RPBE on r2SCAN geometries gives lanthanum interstitial in amorphous Ru70Ta30 (relaxed from the largest voids, site-averaged) (remark: the same calculation in r2SCAN missed its lab check; a learned potential made the glass; single hops understate the barrier to diffusion) a lowest barrier for a single hop of 2.25 eV.

PBEsol on r2SCAN geometries gives tantalum interstitial in amorphous Ru72B28 (relaxed from the largest voids, site-averaged) (remark: the same calculation in r2SCAN missed its lab check; a learned potential made the glass; other atoms move most in some hops; some hops end in hardly any well; single hops understate the barrier to diffusion) a lowest barrier for a single hop of 2.31 eV.

PBEsol on r2SCAN geometries gives zirconium interstitial in amorphous W64B20N16 (relaxed from the largest voids, site-averaged) (remark: the same calculation in r2SCAN missed its lab check; a learned potential made the glass; other atoms move most in some hops; single hops understate the barrier to diffusion) a lowest barrier for a single hop of 2.82 eV and an E_sol at the TS of the minimum-barrier hop (vs. bulk Zr) of 2.43 eV.

RPBE on r2SCAN geometries gives beryllium interstitial in amorphous TiB2 (relaxed from the largest voids, site-averaged) (remark: the same calculation in r2SCAN missed its lab check; a learned potential made the glass; the glass settled further at some sites; other atoms move most in some hops; single hops understate the barrier to diffusion) a lowest barrier for a single hop of 0.78 eV and an E_sol at the TS of the minimum-barrier hop (vs. bulk Be) of 0.72 eV.

RPBE on r2SCAN geometries predicts that antimony interstitial in amorphous TaB2 (relaxed from the largest voids, site-averaged) (remark: the same calculation in r2SCAN missed its lab check; a learned potential made the glass; other atoms move most in some hops; single hops understate the barrier to diffusion) has a lowest barrier for a single hop of 2.61 eV and an E_sol at the TS of the minimum-barrier hop (vs. bulk Sb) of 6.23 eV.

PBEsol on r2SCAN geometries predicts that an extra Re atom in amorphous Ta75Si25 (relaxed from the largest voids, mean over sites) (remark: the same calculation in r2SCAN missed its lab check; a learned potential made the glass; some hops don't start from their lowest state; single hops understate the barrier to diffusion) has a lowest barrier for a single hop of 0.97 eV and an E_sol at the TS of the minimum-barrier hop (vs. bulk Re) of 2.06 eV.

RPBE on r2SCAN geometries gives an extra Zr atom in amorphous Ir45Ta55 (relaxed from the largest voids, mean over sites) (remark: the same calculation in r2SCAN missed its lab check; a learned potential made the glass; single hops understate the barrier to diffusion) a lowest barrier for a single hop of 1.43 eV.

r2SCAN predicts that vanadium interstitial in amorphous W50Si20N30 (relaxed from the largest voids, site-averaged) (remark: this method missed its lab check; a learned potential made the glass; the glass settled further at some sites; single hops understate the barrier to diffusion) has a lowest barrier for a single hop of 1.57 eV and an E_sol at the TS of the minimum-barrier hop (vs. bulk V) of 0.67 eV.